1. thermal ALD of Rh on Rh(100) from Rh(acac)(cod), then H2O, doses: 10 Pa for 2 s then 100 Pa for 10 s, with 5 s purges, acac: acetylacetonate, cod: 1,5-cyclooctadiene: a mean-field microkinetic model on r2SCAN+rVV10//rev-vdW-DF2 (worse than guessing on published processes) (remark: this model missed its lab check; the model has no sink for the precursor's carbon, so any that stays limits growth; saturation is unsure, as dense layers rebuild the surface; self-limited growth) net Rh GPC at 300 °C 0.58 atoms/nm², net Rh GPC at 400 °C 1.3 atoms/nm²